Simulation summary

monoclinic Li2SnSe3 (#9), Li interstitial migration, ion charge: 1, path: the easiest that leads in all three directions by r2SCAN+rVV10 on a learned potential's paths → migration barrier in all three directions 0.34 eV
NdIr2Si2 (I4/mmm), neutral Si vacancy, Si-rich by r2SCAN meta-GGA → formation energy 3.4 eV
rhombohedral LaH2I (#166) by r2SCAN+rVV10 → energy above hull 0.0 meV/atom, cohesive energy 3.71 eV/atom, density 5.37 g/cm³, formation energy with spin-orbit coupling -1.113 eV/atom
(111)-oriented cubic Laves phase LaPt2 surface, terminated by half a layer of Pt, with La beneath by r2SCAN meta-GGA → tensile surface stress averaged over directions 2.6 N/m
(001)-oriented orthorhombic RbGd2CuS4 surface (#63), terminated by half a layer of RbCuS, with S beneath, from the bulk band edges by r2SCAN meta-GGA → electron affinity 3.2 eV
RuAsSe (P21), Cl on Se's site, site 2a at 0.35 0.88 0.88 by HSE06 hybrid DFT (remark: further charges may be stable) → transition level above valence band (+1/0) 1.15 eV, transition level below conduction band (+1/0) 0.54 eV
β-gallium oxide (#12), substitutional Mo impurity at the Ga site, 4i Wyckoff site with reduced coordinates (0.09, 0, 0.29) by DD-RSH-CAM → zero phonon line (electron capture at charge +3) 3.20 eV, relaxation energy (electron capture at charge +3) 1.22 eV, mean phonon energy (electron capture at charge +3) 94 meV, lower bound on the Huang Rhys factor (electron capture at charge +3) 12.9, classical barrier to nonradiative capture (electron capture at charge +3) 0.80 eV, emission peak if radiative (electron capture at charge +3) 1.97 eV
SrCu2GeSi (I4mm), (101) surface, ending in half a plane of Sr over Cu and Ge and, on the other side, ending in half a plane of Sr over Cu and Si by r2SCAN meta-GGA → mean surface energy 1.10 J/m², mean tensile surface stress averaged over directions 1.1 N/m
tetragonal CFTS (Cu2FeSnS4) (#111), (110) slab, FeSnS2-terminated, with S beneath by r2SCAN meta-GGA → work function 5.4 eV
InGaAs2, S interstitial migration, ordered zinc-blende, q=0 by RPA+ on r2SCAN's orbitals → migration barrier (within the (0 0 1) plane) 0.89 eV
tetragonal Ta2Se (#129) by r2SCAN+rVV10 → calculated layer band gap 0.00 eV
half-Heusler LaPdBi, Bi monovacancy by r2SCAN+rVV10 with HSE06 band edges (remark: further charges may be stable) → unpaired electrons (charge +2) 1
CsRb2SiF7 (P4/mbm), (100) surface, ending in Rb over F, from the bulk band edges by r2SCAN meta-GGA → ionization energy 6.0 eV
(001)-oriented monoclinic SrVF5 surface (#14), F-terminated, with F and F beneath, from the bulk band edges by r2SCAN+U → ionization energy 6.0 eV
monoclinic Ag2SiSe3 (#14), Se on the Si site by r2SCAN with HSE06 band edges (remark: further charges may be stable) → emission width at 300 K (hole capture at charge -1) 0.33 eV
(100)-oriented tetragonal Mg2CdZn2Te5 surface (#119), Mg2CdZn2Te5-terminated, with Mg2CdZn2Te5 beneath, from the bulk band edges by r2SCAN+rVV10 → electron affinity 3.7 eV